Computed values

ZrSn4S10, sheet by TM => ionisation energy 6.72 eV
RuCo3 (P-6m2), neutral Ru vacancy, 36-atom cell by BEEF-vdW (remark: doubtful) => cell spin magnetic moment 40.75 μ_B
SrZnIn3 (Fmm2) by LDA => mean density of states in a window of roughly ±0.4 eV centred on E_F 0.313 states/eV per atom
MnTa2S6 (C2/m) by SOGGA => mean density of states in a window of roughly ±0.2 eV centred on E_F 0.295 states/eV per atom, near-E_F spin polarization -64.63 %, maximum atom-resolved spin moment 1.563 μ_B
LaNiCu2 (R3m) by GAM => mean density of states in a window of roughly ±0.4 eV centred on E_F 0.723 states/eV per atom
ordered PbS0.75Te0.25 (Cmmm) by SCAN => theoretical largest gap near E_F 0.409 eV, theoretical occupied-unoccupied gap 0.409 eV
Ta2NbMoSe8 (P-6m2), In_Nb, 1/4 substitution by BEEF-vdW (remark: doubtful: it includes the strain energy of another functional's geometry) => substitution energy E_sub 3.33 eV
BaNiSi2 (P21/m) by HSEsol => V/N 19.6 Å3/atom
In2GaNSb2 (P3m1) by r2SCAN+D3(BJ)+SOC (remark: doubtful: it includes the strain energy of another functional's geometry) => ΔH_f 0.11 eV per atom
CuAl4 (I4/mmm) by r2SCAN => lattice parameter a 2.812 angstrom, unit-cell edge length c 18.69 angstrom
(11-20)-oriented PbSnPo2 surface (R-3m), film thickness 9.2 Å by r2SCAN => electron affinity χ 3.93 eV
(010)-oriented Ca3Ir2Ge4 surface (C2/m), film thickness 8.6 Å by vdW-DF3-opt2 (remark: doubtful: it includes the strain energy of another functional's geometry) => surface energy 1.14 J m-2
YZn4Ga2 (Cmmm), (110) surface, 3.9 Å film by LDA (remark: doubtful) => E_vac − E_F 4.21 eV
HfPtSi (P21/m) by PBEsol => ΔH_f -1.16 eV per atom
Ca3RhIn3Ge2 (P-62m), (10-10) surface, 19.0 Å film by MACE-MPA-0 (machine-learned potential) => surface energy 0.81 J m-2
(110)-oriented PbSbO2I surface (P21/m), film thickness 11.0 Å by MS0 (remark: doubtful: it includes the strain energy of another functional's geometry) => surface energy 0.30 J m-2
(100)-oriented Cu2GeSe2Te surface (Imm2), film thickness 8.1 Å by SCAN+rVV10 => ionisation energy 4.95 eV
(11-20)-oriented La2PdNiSb2 surface (P-6m2), film thickness 4.5 Å by HSE06 => theoretical band gap 0.94 eV
LaAuGaAl2 (Imm2), (100) surface, 8.6 Å film by r2SCAN => surface energy 1.22 J m-2
In5GaNAs5 (P1) by HSE06 => theoretical occupied-unoccupied gap 0.072 eV
SnWMoS6, neutral V_S (next to 1 Sn and 2 W) in a sheet, 27-atom supercell by LAK => electron affinity χ 4.94 eV
kermesite (Sb2OS2) (P-1) by HSE06+D3(BJ) (remark: doubtful: it includes the strain energy of another functional's geometry) => ΔH_f -0.70 eV per atom
(11-20)-oriented NbPtGe surface (P-6m2), film thickness 12.9 Å by PBEsol => surface energy 1.72 J m-2
B3 AlP, Pd_Al, 1/27 substitution by PBEsol (remark: doubtful) => cell spin magnetic moment 0.242 μ_B, maximum atom-resolved spin moment 0.051 μ_B